Simulation summary

With r2SCAN meta-GGA, we obtain for YIrBN (space group P4/nmm, tetragonal) a Bader partial charge averaged over Y sites of 1.98 e, a Bader partial charge averaged over Ir sites of -0.74 e, a Bader partial charge averaged over B sites of 0.86 e and a Bader partial charge averaged over N sites of -2.09 e. With r2SCAN meta-GGA, we obtain for LaCuSi$_3$ (space group Cmmm, orthorhombic) a Bader partial charge averaged over La sites of 1.42 e, a Bader partial charge averaged over Cu sites of -0.44 e and a Bader partial charge averaged over Si sites of -0.33 e.